DFT results

Within PBE, monoclinic In1 N6 Sc5(100) (#12) (9.5 Å thick film) is found to have an electron affinity χ of 2.56 eV. cubic cesium strontium chloride (#221) was studied in PBEsol, where its mean atomic volume equals 35.3 A^3/atom. InGaPAs (R3m) was studied in PBEsol, where its calculated energy band gap equals 0.19 eV. Within PBE, corundum-type gallia(0001) (4.5 Å thick film) is found to have an electron affinity χ of 4.09 eV. Experiment gives Ga2O3 (β) an electron affinity of 4 eV (bulk). Within LDA, an atomically thin sheet of ordered As2S1.5Se1.5 (remark: doubtful) is found to have a valence band maximum below the vacuum level of 5.50 eV. The neutral Si self-interstitial in trigonal C1 Ge1 Si1 Sn1 (#156) (supercell of 36 atoms) was studied in AM05, where its electronic DOS in a window of about ±0.4 eV centered on the Fermi energy equals 0.158 states/eV per atom. monoclinic Ni1 Pd3(001) (#15) (6.6 Å thick film) was studied in LDA, where its work function Φ equals 5.54 eV. Within LDA, ilmenite-type magnesium metagermanate(0001) (#148) (9.2 Å thick film) (remark: doubtful: it includes the strain energy of another functional's geometry) is found to have an E_surf of 1.29 J m⁻². Within rev-vdW-DF2, a sheet of 3R-NbS2 (R3m) (2 layers) is found to have an electronic DOS in a window of about ±0.2 eV centered on the Fermi energy of 0.856 states/eV per atom. Within PBE, a neutral Ta vacancy in TaWN2 (Imm2) (32-atom cell) is found to have a mean radial displacement of the defect's first coordination shell (positive outward) of 0.057 Å and a largest displacement magnitude among host-lattice atoms of 0.122 Å. Within r2SCAN, trigonal ordered InSe0.5S0.5 (#164) is found to have a CBM effective mass of 0.14 m_0. A (111) slab of cubic dirhodium phosphide (Rh2P) (#225) (12.7 Å thick film) was studied in PBE, where its calculated energy band gap equals 0.00 eV. Experimentally, bulk Rh2P (C1, Fm-3m) has a band gap of 0 eV (a metal, no gap). A neutral Ta vacancy in ZrTaC2 (P4/mmm) (32-atom cell) was studied in PBE, where its mean radial displacement of the defect's first coordination shell (positive outward) equals 0.121 Å and its largest displacement magnitude among host-lattice atoms equals 0.155 Å. Within TASK, monoclinic Ge3 Si2 Sn1 (#5) is found to have a calculated energy band gap of 0.65 eV. Within r2SCAN, the (101) surface of Ni2TlS2 (I4/mmm) (3.6 Å film) is found to have a work function Φ of 4.65 eV. orthorhombic Cr1 O4 Sn1(100) (#65) (9.8 Å thick film) was studied in PBEsol+U, where its highest spin moment of any atom equals 2.554 μB.